Simulation summary

formula	symmetry	case	observed	functional	remark	result
Au3Cu	Pm-3m	-	-	EAM (force field)	without LO-TO splitting	ω_max(Γ) 155 cm^-1
Cd3SeTe2	P3m1	-	-	Stillinger-Weber (force field)	-	elastic tensor component C44 20.83 GPa; VRH Poisson's ratio 0.288; longitudinal wave velocity of the polycrystalline aggregate 3.612 km/s; polycrystalline transverse sound velocity 1.972 km/s; Debye temperature ΘD from the average sound velocity 206.7 K
PdCoFe2	P4/mmm	fixed Fe2CoNi cell	-	DFT-PBEsol	-	mean nearest-neighbour distance 2.418 angstrom; mean distance between the palladium site and the 12 closest atoms 2.550 angstrom
ordered Mg0.5Zn0.5O	P3m1	+1.5% (0001) biaxial strain	Mg0.5Zn0.5O (alloy): band gap = 4.5 eV (film, metastable solid solution)	hybrid DFT (HSE06)	-	theoretical E_gap 3.39 eV